Calculated properties

DFT-HSE06 gives Ca3MgC6 (Pm) (remark: doubtful: the cell and its end members may not have kept one structure) a mixing energy relative to Mg2C3 and Ca2C3 in the Pnnm structure of 18.8 meV per atom.